DFT results

| Formula | Symmetry | Case | Theory | Remark | Surface energy σ [J/m2] |
|---|---|---|---|---|---|
| C6O3N6 | P63/m | (21-30) surface | r2SCAN+D4 | - | 0.11 |
| NaBaBS3 | C2/m | (110) surface | r2SCAN+rVV10 | - | 0.51 |
| Hf3ZrO8 | P1 | (1-11) surface | r2SCAN | - | 1.42 |
| Al$_{4}$C$_{2}$SeS | I-4 | (101) surface plane | r2SCAN | - | 1.52 |
| ScCdIn2 | P4/mmm | (101) surface | r2SCAN+rVV10 | - | 1.22 |
| Sn$_{5}$Se$_{6}$ | C2/m | (60-1) surface plane | r2SCAN+rVV10 | perhaps lowered by a distortion | 0.26 |
| ScLi$_{4}$F$_{7}$ | P-1 | (010) surface plane | r2SCAN | - | 0.07 |
| SnCdAg$_{2}$Te$_{3}$S | P1 | (010) surface plane | r2SCAN | - | 0.27 |
| In$_{4}$GeS$_{4}$ | Pa-3 | (100) surface plane | r2SCAN | - | 0.61 |
| Ni$_{16}$Mn$_{3}$Cr$_{3}$Si$_{7}$ | R3m | (11-20) surface plane | r2SCAN | - | 2.09 |
| V$_{5}$Ti | C2/m | (21-1) surface plane | PBEsol | - | 2.44 |
| cubic potassium cesium antimonide | - | (111) surface plane | r2SCAN+rVV10 | may be polar | 0.40 |